Within DFT-HSE06, bismuth substituted for arsenic at the interface of In₀.₅Al₀.₅As grown on In₀.₅Ga₀.₅As(001) (1.44 x 10^14 cm^-2) is found to have a segregation energy from bulk In₀.₅Ga₀.₅As of 0.00 eV, a segregation energy from bulk In₀.₅Al₀.₅As of -0.16 eV, a partition energy E_part (in In₀.₅Al₀.₅As − in In₀.₅Ga₀.₅As) of 0.16 eV and a band offset shift (In₀.₅Al₀.₅As − In₀.₅Ga₀.₅As) of 0.00 eV.
Within DFT-HSE06, fluorine at an interfacial interstitial position in the PtSi(110)/Si₀.₅Ge₀.₅(111) contact (1.25 x 10^14 cm^-2) (remark: another sort of site lies lower; a lone dopant may differ; an idealized interface; the same calculation in r2SCAN failed its lab check) is found to have a segregation energy from bulk Si₀.₅Ge₀.₅ of -1.27 eV, a segregation energy from bulk PtSi of -2.79 eV and a partition energy E_part (in PtSi − in Si₀.₅Ge₀.₅) of 1.52 eV.
Within DFT-r2SCAN, an interstitial O atom at the interface between C54-TiSi₂(111) and the Si(001) substrate (0.56 x 10^14 cm^-2) (remark: an idealized interface; this method failed its lab check) is found to have a solute segregation energy ΔE_seg referenced to a bulk-like site in Si of -0.70 eV, a dopant energy at the interface minus that in bulk C54-TiSi₂ of -2.35 eV and a change in n-type Schottky barrier height (doped − undoped) of 0.00 eV.
Within DFT-HSE06, Ge_Ga at the Pt(001)/GaN(0001) interface (1.42 x 10^14 cm^-2) (remark: the reference site may not be converged; a lone dopant may differ; an idealized interface; the same calculation in r2SCAN failed its lab check on Si and Ge) is found to have a segregation energy from bulk GaN of -1.82 eV.
Within DFT-r2SCAN, S_P at the TiN(001)/InP(001) interface (0.72 x 10^14 cm^-2) (remark: the reference site may not be converged; an idealized interface; this method failed its lab check on Si and Ge) is found to have a segregation energy from bulk InP of -1.21 eV.
Within DFT-HSE06, Si→Sb substitution at the CoSi₂(001)/Si(001) interface (0.5 ML Co model) (1.69 x 10^14 cm^-2) (remark: the contact is strongly strained; the reference site may not be converged; an idealized interface; the same calculation in r2SCAN failed its lab check) is found to have a solute segregation energy ΔE_seg referenced to a bulk-like site in Si of -1.03 eV, a segregation energy from bulk CoSi₂ of -1.18 eV and a partitioning energy (bulk CoSi₂ minus bulk Si) of 0.16 eV.
Within DFT-r2SCAN, an interstitial sodium impurity at the film-substrate interface of Si₀.₅Ge₀.₅ on Si(111) (0.65 x 10^14 cm^-2) (remark: the alloy is an ordered stand-in) is found to have a solute segregation energy ΔE_seg referenced to a bulk-like site in Si of -0.25 eV and a segregation energy from bulk Si₀.₅Ge₀.₅ of -0.02 eV.
Within DFT-r2SCAN, In in place of Si at the interface of GaP on Si(001) (1.69×10¹⁴ per cm²) is found to have a solute segregation energy ΔE_seg referenced to a bulk-like site in Si of -0.82 eV.